AM05 run on NTi finished: near-Fermi-level density of states (DOS, window half-width ≈ 0.4 eV) = 0.420 states/eV per atom
HSE06 run on RuTi3 (No. 63), nickel incorporated on the ruthenium sublattice, substituted fraction x = 1/8 finished: near-Fermi-level density of states (DOS, window half-width ≈ 0.4 eV) = 0.547 states/eV per atom
HSE06 run on Pd3W (No. 139), lithium incorporated on the palladium sublattice (site 2 of 2), dopant: Li, 16.7% finished: near-Fermi-level density of states (DOS, window half-width ≈ 0.4 eV) = 0.493 states/eV per atom
TASK run on Sn2TaTi3 (No. 164) finished: near-Fermi-level density of states (DOS, window half-width ≈ 0.4 eV) = 0.698 states/eV per atom